DFT results

Within r2SCAN meta-GGA, Si3N4 in P63/m (β-Si3N4-type structure, in tension along [2-1-10], other stresses relaxed) is found to have a Si-N bond length (most elongated bond of this type) under a tensile strain of 23.1% of 2.898 Å, a Si-N bond length (most elongated bond of this type) under a tensile strain of 23.8% of 2.992 Å and a Si-N bond length (most elongated bond of this type) under a tensile strain of 25% of 3.156 Å.